We ran ωB97M-V/SMD//B3LYP-D4 with 12 explicit outer waters on the aqueous equilibrium [Hf(OH)2(H2O)6]²⁺ + Cl⁻ + H⁺ ⇌ [HfCl(OH)(H2O)6]²⁺ + H2O (remark: not checked against measurements, and ωB97M-V/SMD's mean absolute error on binding constants is 1.8 log units) and found that its log K at 25 °C is -0.8 and its standard reaction free energy ΔG° at 25 °C is 4.6 kJ/mol. When an ordered monolayer of the silanetriol C8H20O3Si (O-H* + R-Si(OH)3 → O-Si(OH)2R* + H2O, R = octyl) on OH-terminated α-cristobalite SiO₂(101) (single silanols, 4.9 nm⁻²) (Γ = 4.9 molecules nm⁻², 2/cell) is calculated with optB88-vdW on rev-vdW-DF2 geometries (remark: this kind of calculation missed its lab check; such changes were mostly too negative; the silanes aren't cross-linked), the WF shift vs. uncoated substrate (flat-band vacuum-level step) is -0.20 eV. We ran rev-vdW-DF2 on MoO₂F on the (110) surface of molybdenum precovered with 16.9 silicon atoms per nm² (cell cross-section 1.12 nm^2) (remark: the surface itself rearranges; the layer rearranges into a higher form than its reference, and a lower one may exist; an adsorbed state may be short-lived) and found that its net QTAIM charge on the adsorbate is -2.71 e, its ΔΦ (after minus before adsorption) is 0.20 eV and its harmonic ν_max of the adsorbate is 614 cm-1. When an O atom (neighbours Ga at 1.86 Å (which has 5 O), In at 2.05 Å (5 O), In at 2.24 Å (6 O)) in In-Ga-O in the amorphous phase (In:Ga at. ratio 1:1) (melt-quench model no. 3, without defects, 1 eV smearing, energy calibration from the experimental ZnO peak position) is calculated with r2SCAN with a full core hole (remark: such values missed their lab check; a learned potential made the glass), the photon energy at which the O K-edge absorption cross section first reaches 0.25 Mb is 531.29 eV, the intensity-weighted mean energy of the O K-edge absorption (528–548 eV) is 538.86 eV, the energy of the 1st of 4 peaks in the oxygen K-edge X-ray absorption spectrum is 532.4 eV, the O K-edge NEXAFS peak energy (2nd peak out of 4) is 534.2 eV, the position of the 3rd of 4 oxygen K-edge X-ray absorption peaks is 539.9 eV and the X-ray absorption peak energy Ep (O K edge, 4th of 4 peaks) is 546.5 eV. When aqueous acid attack by H₃O⁺ on cluster-modeled SiO₂ (Si(OH)₂F-OSiH₃) with hydrolytic Si-O bond rupture (1 further explicit water, etchant at 1 mol/L, associative path) is calculated with ωB97M-V/SMD//B3LYP-D4 (remark: this method missed its lab check; a structure keeps a stray imaginary mode; with so few waters the separated reactants lie too high, so the etchant seems too reactive), the electronic part (gas phase) of the Gibbs activation barrier at 25 °C is -25.9 kJ/mol, the implicit-solvent correction to the activation free energy at 25 °C is 53.1 kJ/mol, the ZPE correction to the activation free energy at 25 °C is 8.3 kJ/mol, the thermal enthalpy contribution to ΔG‡ at 25 °C is -1.6 kJ/mol and the −TΔS contribution to ΔG‡ at 25 °C is 47.5 kJ/mol. When silicon (space group Fd-3m) substitutionally doped with arsenic to 3.9×10²⁰ atoms/cm³ (0.781 atomic percent) (neutral dopants in a periodic supercell, undoped r2SCAN lattice parameters, without SOC) is calculated with LAK on r2SCAN geometries (remark: not checked against measurements), the doped-to-undoped band velocity ratio at the Fermi surface, corrected for supercell band folding is 0.97, the retained spectral weight (unfolded band, Fermi surface) is 88 %, the As character of the band at the Fermi surface is 4.0 % and the projected weight of the undoped band on the atom to be replaced, at the Fermi surface is 0.8 %. When the etch step (*Si)SiCl3 → *SiCl + SiCl2(g) (SiCl2 leaving; once the site has reacted with 2 HCl) on Si(100)-(2×1), with one H on each dimer atom (1.18 nm² cell) is calculated with transition-state theory on HSE06-D3(BJ)//r2SCAN+rVV10 (remark: r2SCAN+rVV10 missed its lab check on barriers; the products lie above the transition state), the lg(k/s⁻¹) for passage over the barrier at 25 °C is -14.1, the lg(k/s⁻¹) for passage over the barrier at 250 °C is -2.2 and the lg(k/s⁻¹) for passage over the barrier at 600 °C is 4.1. When a Zn atom (bonded to 5 O at 1.98 to 2.46 Å) in In-Zn-O in the amorphous phase (In:Zn at. ratio 1:3) (melt-quench model no. 1, without defects) is calculated with LAK on r2SCAN geometries (remark: such values missed their lab check; a learned potential made the glass), the ⁶⁷Zn NMR quadrupolar coupling parameter C_Q is 10.3 MHz. We ran RPBE//r2SCAN+rVV10 on the removal of one surface atom as InF3(g) on initially bare InP(110), after adsorbing 10.9 F per nm² (1.47 nm² cell) (remark: not checked against measurements; a rebuilt layer, which a real surface needn't reach; an upper bound) and found that its ΔE_rem (minimum over sites found, any ligands supplied by the surface) is 2.19 eV. When cyclo[C(CH₃)(SiI₃)CHCHCHCH]* → MeCp* + SiI₃* on Si-terminated PtSi(011) (b < a < c) is calculated with harmonic transition-state theory on r2SCAN+rVV10//rev-vdW-DF2 (remark: the same calculation in rev-vdW-DF2 missed its lab check on barriers), the 200 °C forward rate constant, log10(k/s⁻¹) is 0.6, the 300 °C forward rate constant, log10(k/s⁻¹) is 3.0, the 400 °C forward rate constant, log10(k/s⁻¹) is 4.7 and the log10 γ at 300 °C, γ = reaction probability per gas-surface collision is 0.0. We ran harmonic transition-state theory on r2SCAN+rVV10//rev-vdW-DF2 on the reaction Al(CH3CH(CH2)CH3)2* → Al(CH3CH(CH2)CH3)* + CH3CH(CH2)CH3* on Al/Ni-terminated NiAl(110) (remark: the same calculation in rev-vdW-DF2 missed its lab check on barriers; the saddle has no imaginary mode on a rigid slab) and found that its 200 °C forward rate constant, log10(k/s⁻¹) is 7.7, its 300 °C forward rate constant, log10(k/s⁻¹) is 8.4, its 400 °C forward rate constant, log10(k/s⁻¹) is 8.9 and its log10 of the reverse rate constant in s⁻¹ at 300 °C, per site at unit coverages is 10.7. We ran HSE06 on r2SCAN geometries on an O atom (bonded to 3 In and 1 Zn at 1.93 to 2.19 Å) in In-Zn-O in the amorphous phase (In:Zn at. ratio 1:1) (melt-quench model no. 4, without defects) (remark: such values missed their lab check; a learned potential made the glass) and found that its NQCC C_Q for ¹⁷O is -2.48 MHz. When LaMgSi₂ (#141) (r2SCAN-relaxed structure) is calculated with r2SCAN + spin-orbit coupling + Boltzmann transport with a constant mean free path (remark: the same calculation in r2SCAN missed its lab check; so anisotropic that a polycrystal's value can lie far from the mean), the normal Hall coefficient at 295 K (low field along a, negative for n-type conduction) is -2.42 ×10⁻¹⁰ m³/C, the low-field ordinary Hall coefficient RH at 295 K for B ∥ c is -3.14 ×10⁻¹⁰ m³/C and the ordinary ⟨RH⟩ (295 K, B → 0, orientation average) is -2.66 ×10⁻¹⁰ m³/C. When SiH₂ClI → SiHClI + H (gas phase) is calculated with B2GP-PLYP-D3(BJ)//ωB97X-D3(BJ) (remark: not checked against measurements), the bond strength (BDE, 0 K) is 3.68 eV. We ran HSE on a pair made of an aluminum-on-gallium substitution and the oxygen self-interstitial (Al_Ga–Oᵢ) in InGaZnO₄ (#10) (Ga and Zn ordered in rows, charge +1, spin 1/2, about Cs symmetry, nucleus: O with 1 O at 1.31 Å and 2 In at 2.27 Å, part of the defect, 1.31 Å from the atom with the most spin) and found that its ¹⁷O HFC principal value Aii (lowest in magnitude) is 41.0 MHz, its ¹⁷O principal hyperfine coupling constant (middle by magnitude) is 44.4 MHz, its ¹⁷O principal hyperfine coupling constant (largest in magnitude) is -189 MHz and its core-polarisation term of the isotropic ¹⁷O HFCC is 62.8 MHz. When a shorted capacitor of polar (Pca21) Hf0.5Zr0.5O2 (001) between Si-ended WSi2(001) electrodes (8 cation planes thick, ordered alloy, tetragonal WSi2 strained to fit the film, abrupt single-domain model, polarization counted from cubic fluorite, polarized from bottom to top, with one O moved from the film's outermost layer into the electrode at the bottom interface, one per 53 Å², neutral cell, planes counted from the interface that the polarization points away from) is calculated with r2SCAN+rVV10 (remark: not checked against measurements), the mean net Bader charge on the cations of cation layer 1 is 2.51 e, the mean net Bader charge on the cations of cation layer 2 is 2.67 e, the mean net Bader charge on the cations of cation layer 3 is 2.67 e, the mean net Bader charge on the cations of cation layer 4 is 2.67 e, the mean net Bader charge on the cations of cation layer 5 is 2.67 e and the mean net Bader charge on the cations of cation layer 6 is 2.67 e. We ran r2SCAN+rVV10 on SiCl4 adsorbed on bare MgO(100) (coverage 0.71 per nm², intact) (remark: a bond of the surface opens) and found that its surface deformation energy is 1.35 eV, its adsorbate deformation energy is 3.74 eV, its adsorbate-surface interaction energy E_int at the adsorbed geometry is -6.65 eV, its non-local dispersion part of the adsorption energy is -0.44 eV, its zero-point energy change upon adsorption (ΔZPE) is 0.03 eV and its highest-frequency harmonic mode of the adsorbate is 842 cm-1. We ran HSE06 on r2SCAN geometries on an O atom (bonded to 2 In, 1 Ga and 1 Zn; 3.81 Å from the defect) at an O vacancy holding one H (charge +1; as H on metal; the missing O was bonded to 1 In, 1 Ga and 2 Zn; nearest metals Ga at 1.8 Å, Zn at 2.0 Å, Zn at 2.4 Å, In at 2.6 Å and Zn at 3.5 Å) in amorphous In-Ga-Zn-O (In:Ga:Zn = 2:1:3) (remark: such values missed their lab check; a learned potential made the glass) and found that its NQCC C_Q for ¹⁷O is -1.73 MHz. We ran PBEsol ΔSCF on HSE06 geometries on a Hf atom (bonded to 7 O at 1.94 to 2.65 Å; 0.6 Å into the monoclinic HfO2 from the interface) in a stack of m-phase HfO₂(001) on an amorphous SiO₂ layer (remark: atoms' shifts narrowly missed their lab check; one small model of the interface; the frozen core made Hf's shifts 21% too large in test molecules) and found that its Hf 4f binding energy shift with respect to the average peak position within the monoclinic HfO₂ is 0.13 eV, its initial-state part of the Hf 4f shift (relative to the mean line inside the monoclinic HfO2) is -0.02 eV and its final-state (screening) part of the Hf 4f shift (relative to the mean line inside the monoclinic HfO2) is 0.15 eV. We ran rev-vdW-DF2 on CH₃N(CH₂)NH₂ on W(110) and found that its d(C_ads–W_surf), shortest is 2.29 angstrom, its d(H_ads–W_surf), shortest is 2.13 angstrom, its d(N_ads–W_surf), shortest is 2.27 angstrom, its max. C-N bond length (adsorbate) is 1.50 angstrom and its N–N bond length in the adsorbate is 1.46 angstrom. We ran harmonic transition-state theory on rev-vdW-DF2 on the reaction CHNH2* → CHNH* + H* on Mo/Si-terminated tetragonal MoSi2(110) (remark: this method missed its lab check on barriers) and found that its 200 °C forward rate constant, log10(k/s⁻¹) is 4.7, its 300 °C forward rate constant, log10(k/s⁻¹) is 6.1, its 400 °C forward rate constant, log10(k/s⁻¹) is 7.1 and its log10 of the reverse rate constant in s⁻¹ at 300 °C, per site at unit coverages is -1.0. We ran HSE on O vacancy near the amorphous ZrO₂/amorphous SiO₂ interface (1.2 Å into the amorphous ZrO2 from interface 1, total charge 0, reaction: the O vacancy + H2 → 2 H on its cations) (remark: one path at one site in one model; the bonds that change differ from those named; the H2 is bound to the site; may include a change elsewhere in the stack; not checked against measurements) and found that its activation energy of the forward reaction is 0.12 eV, its back-reaction barrier, Eb,rev is 1.62 eV and its energy of the final state relative to the initial state is -1.50 eV. We ran r2SCAN+rVV10 on the etch reaction ZrF4(s) + 2 H(Me2amd)(g) → ZrF2(Me2amd)2(g) + 2 HF(g) (Me2amd = N,N'-dimethylacetamidinate) of ZrF₄(s) (C2/c) and found that its overall reaction energy per removed atom is 3.42 eV. When an O atom (neighbours Zn at 2.00 Å (which has 4 O), Zn at 2.06 Å (5 O), In at 2.13 Å (5 O), In at 2.19 Å (6 O); H at 2.25 Å; 2.24 Å from the defect) at interstitial H (charge 0; as H on metal; nearest metals Zn at 1.8 Å, Zn at 1.8 Å, Zn at 1.9 Å, Zn at 2.8 Å and In at 3.2 Å) in amorphous In-Zn oxide (In:Zn = 1:2) is calculated with HSE06 on r2SCAN geometries (remark: a learned potential made the glass; this form is never the stable one in HSE06), the s-projected atomic spin population (PAW sphere) is 0.005 electrons and the atomic p spin population (PAW sphere) is 0.095 electrons. We ran LC-ωPBE-D3(BJ)/SMD//B3LYP-D4 with no outer waters on the aqueous conversion of [Co(C3H6NO2)(H2O)4]⁺ (octahedral, quartet, ligand bound by 1 amine N and 1 carboxyl O) to [Co(C3H6NO2)(H2O)5]⁺ (octahedral, quartet, ligand bound by 1 amine N) (balanced by liquid water; ligand, in any protonation state: L-alaninate) (remark: not checked against measurements) and found that its change in standard Gibbs free energy at 25 °C is 42.7 kJ/mol. We ran transition-state theory on optB88-vdW//r2SCAN+rVV10 on the reaction [C5H4N]* + HfI4 → I* + [C5H4N]HfI3* at a full inhibitor layer of pyridine (bound by pyridine → C5H4N* + ½ H2; 4.7 per nm²), less one molecule per cell, on clean copper (111) surface (A = 1.48 nm², P = 10 Pa) (remark: not checked against measurements; a higher saddle may lie on the way; with estimated vibrations) and found that its log10(r_fwd / s⁻¹) per site at 250 °C, reverse reaction neglected is 3.9. We ran scalar-relativistic MP2 on a two-atom system of uncharged N and Ge in free space (lowest-energy electronic solution found, vs. two non-interacting atoms) (remark: not checked against measurements) and found that its interaction energy ΔE_int at 1.5 Å is -2.603 eV. When one Mo atom on free-standing pristine monolayer 1H-WSe2, at 6% biaxial tension (where it lands) is calculated with r2SCAN+rVV10 (remark: this method missed its lab check), the absolute out-of-plane displacement from the sheet mid-plane is 2.95 angstrom. When the reaction Al(EtCp)* → Al* + (EtCp)* on Al/Ir-terminated IrAl(110) is calculated with rev-vdW-DF2 (remark: this method puts whole depositions too far uphill), the ΔEr (each adsorbed species calculated separately) is 0.46 eV. We ran r2SCAN+rVV10 with HSE06 band edges on a molybdenum interstitial defect (Moᵢ) in ZB InAs (using elemental reference phases for the atomic chemical potentials) (remark: a lower state may be missing; not checked against measurements) and found that its formation energy with the Fermi level at midgap is 3.06 eV and its lowest-formation-energy charge state at midgap is 2 e. When Hf,C-codoped wurtzite AlN with 8.33% of the cation sites occupied by Hf and 8.33% of the anion sites by C (σ = 0, single SQS configuration, Al₄₄Hf₄C₄N₄₄) is calculated with r2SCAN+rVV10 (remark: this method missed its lab check), the electromechanical coupling factor kt² is 10.6 %. When Ti-doped m-ZrO₂ (P21/c), 9.38 cat% Ti (σ = 0, single SQS configuration, Zr₂₉Ti₃O₆₄) is calculated with r2SCAN+rVV10 (remark: not checked against measurements), the isotropic aggregate bulk modulus, (KV + KR)/2 is 162 GPa and the shear modulus (Voigt–Reuss–Hill average) is 88 GPa.